DFT results

* ordered In0.25Al0.75As (No. 215), Mo interstitial (Mo_i), ordered alloy: DD-RSH-CAM (remark: a lower state may be missing; a further charge may be stable; this method missed its lab check) lowest stable charge state q 0.00 e
* tetragonal PbTiO3 (P4mm), Ce on Pb's site: r2SCAN with HSE06 band edges (remark: a lower state may be missing; a further charge may be stable; not checked against measurements) lowest stable charge state q 0.00 e
* ordered Mg0.5Zn0.5O (No. 26), Cd at the Zn position (Cd_Zn), ordered alloy: DD-RSH-CAM (remark: a further charge may be stable) lowest stable charge state q 0.00 e
* Si2ON2 (Cmc21), B on O's site: DD-RSH-CAM lowest stable charge state q -3 e
* Al4Sb3As (P-43m), Rh on Al's site, an ordered alloy: hybrid DFT (HSE06) (remark: a charge may not be stable) lowest stable charge state q -2 e
* bixbyite Y2O3, Fe at the Y position (Fe_Y), lattice site of multiplicity 8 and Wyckoff letter a, bonded to 6 O, bond lengths averaging 2.28 Å: r2SCAN with HSE06 band edges (remark: the carriers may be the host's own; a charge may not be stable; this method missed its lab check) lowest stable charge state q -2 e
* Al7BN8 (No. 8), Cr at the B position (Cr_B), ordered alloy: DD-RSH-CAM (remark: the carriers may be the host's own; a charge may not be stable; this method missed its lab check) lowest stable charge state q -3 e
* ordered Ga0.875Al0.125As (No. 216), Fe interstitial (Fe_i), ordered alloy: r2SCAN with HSE06 band edges (remark: a lower state may be missing) lowest stable charge state q 0.00 e
* ordered Ga0.75Al0.25P (No. 215), Pb at the Al position (Pb_Al), ordered alloy: DD-RSH-CAM (remark: a charge may not be stable; this method missed its lab check) lowest stable charge state q -1 e
* zircon (ZrSiO4), Pd at the Si position (Pd_Si): DD-RSH-CAM lowest stable charge state q -4 e
* monoclinic HfO2 (No. 14), W at the Hf position (W_Hf): r2SCAN with HSE06 band edges (remark: a charge may not be stable; a further charge may be stable) lowest stable charge state q -4 e
* Al2SbAs (P-4m2), interstitial W, an ordered alloy: DD-RSH-CAM (remark: a lower state may be missing; a further charge may be stable; this method missed its lab check) lowest stable charge state q 0.00 e
* ordered GeSe0.25S0.75 (No. 2), P interstitial (P_i), ordered alloy: hybrid DFT (HSE06) (remark: a lower state may be missing; a further charge may be stable; this method missed its lab check) lowest stable charge state q -1 e
* HfSiO4 (I41/amd), interstitial Co: DD-RSH-CAM (remark: a lower state may be missing; this method missed its lab check) lowest stable charge state q -3 e
* ordered Ga0.25Al0.75P (No. 215), Li at the Ga position (Li_Ga), ordered alloy: hybrid DFT (HSE06) lowest stable charge state q -2 e
* alpha-quartz GeO2, Ar interstitial (Ar_i): r2SCAN with HSE06 band edges (remark: the carriers may be the host's own; a lower state may be missing; a further charge may be stable) lowest stable charge state q 0.00 e
* LiNbO3-type LiTaO3, Au interstitial (Au_i): r2SCAN with HSE06 band edges (remark: a further charge may be stable; a lower state may be missing) lowest stable charge state q 0.00 e
* MgZn3Se4 (P-43m), interstitial P, an ordered alloy: hybrid DFT (HSE06) (remark: a lower state may be missing; this method missed its lab check) lowest stable charge state q -1 e
* ordered Sc0.125Al0.875N (No. 8), Au at the Sc position (Au_Sc), ordered alloy: hybrid DFT (HSE06) lowest stable charge state q -2 e
* beta-Si3N4, Gd at the Si position (Gd_Si): r2SCAN with HSE06 band edges (remark: a charge may not be stable; a further charge may be stable; the carriers may be the host's own; this method missed its lab check) lowest stable charge state q -3 e
* zinc-blende BP (F-43m), Ba on B's site: hybrid DFT (HSE06) (remark: a further charge may be stable; not checked against measurements) lowest stable charge state q -1 e
* Si2CN4 (No. 41), Cu at the Si position (Cu_Si): hybrid DFT (HSE06) (remark: the carriers may be the host's own; a charge may not be stable; this method missed its lab check) lowest stable charge state q -3 e
* orthorhombic Sb2Se3 (No. 62), Ag interstitial (Ag_i): hybrid DFT (HSE06) (remark: a lower state may be missing; this method missed its lab check) lowest stable charge state q -1 e
* ferroelectric SrBi2Ta2O9, Au at the Bi position (Au_Bi): r2SCAN with HSE06 band edges (remark: a further charge may be stable) lowest stable charge state q -2 e